First-principles data

compound & symmetry & theory & result \\
\hline
Ni4LaSr & F-43m & r2SCAN meta-GGA & nearest neighbours (Ni–Ni) 2.58 Å; nearest neighbours (La–Ni) 3.03 Å; nearest neighbours (Sr–Ni) 3.03 Å \\
RuTh2Br2 & R-3m & r²SCAN+rVV10 & nearest neighbours (Th–Ru) 2.82 Å; nearest neighbours (Th–Br) 3.15 Å \\
Ir2TiZrSb2 & Pm & r2SCAN meta-GGA & nearest neighbours (Ti–Ir) 2.63 Å; nearest neighbours (Ir–Sb) 2.64 Å; nearest neighbours (Zr–Ir) 2.70 Å \\
Zn2NiBa2 & R-3m & r2SCAN meta-GGA & nearest neighbours (Ni–Zn) 2.49 Å; nearest neighbours (Ba–Zn) 3.25 Å \\
Ir4Sr3Ge4 & Immm & r2SCAN meta-GGA & nearest neighbours (Ir–Ge) 2.42 Å; nearest neighbours (Sr–Ir) 3.23 Å; nearest neighbours (Sr–Ge) 3.25 Å \\
Al2EuAs2O7 & R32 & r2SCAN meta-GGA & nearest neighbours (Al–O) 1.69 Å; nearest neighbours (As–O) 1.79 Å; nearest neighbours (Eu–O) 2.59 Å \\
Pd9Nb2Sb & P4/mmm & r2SCAN meta-GGA & nearest neighbours (Nb–Pd) 2.69 Å; nearest neighbours (Pd–Pd) 2.75 Å; nearest neighbours (Pd–Sb) 2.80 Å \\
Co4ZrHf2As4 & Pm & r2SCAN meta-GGA & nearest neighbours (Co–As) 2.31 Å; nearest neighbours (Hf–As) 2.64 Å; nearest neighbours (Hf–Co) 2.71 Å; nearest neighbours (Zr–Co) 2.73 Å \\
NpBaLiF8 & P1 & r²SCAN+U & nearest neighbours (Li–F) 1.85 Å; nearest neighbours (Np–F) 2.07 Å; nearest neighbours (Ba–F) 2.62 Å \\
PuPmO4 & R-3m & r2SCAN meta-GGA & nearest neighbours (Pu–O) 2.12 Å; nearest neighbours (Pm–O) 2.42 Å \\
C22H14O3 & P-1 & r²SCAN+rVV10 & nearest neighbours (C–H) 1.08 Å; nearest neighbours (C–O) 1.22 Å; nearest neighbours (C–C) 1.36 Å \\
Tl4Y3NpSe8 & R-3m & r²SCAN+rVV10 & nearest neighbours (Y–Se) 2.87 Å; nearest neighbours (Np–Se) 2.92 Å; nearest neighbours (Tl–Se) 3.26 Å \\
BaCdSn2F8 & P2/m & r²SCAN+rVV10 & nearest neighbours (Cd–F) 2.10 Å; nearest neighbours (Sn–F) 2.13 Å; nearest neighbours (Ba–F) 2.58 Å \\
OsK3N3 & Cmcm & r2SCAN meta-GGA & nearest neighbours (Os–N) 1.76 Å; nearest neighbours (K–N) 2.80 Å \\
Ba9Ta2N12 & P-1 & r2SCAN meta-GGA & nearest neighbours (N–N) 1.18 Å; nearest neighbours (Ta–N) 1.93 Å; nearest neighbours (Ba–N) 2.52 Å \\
K2IF & P4/nmm & r²SCAN+rVV10 & nearest neighbours (K–F) 2.48 Å; nearest neighbours (K–I) 3.52 Å \\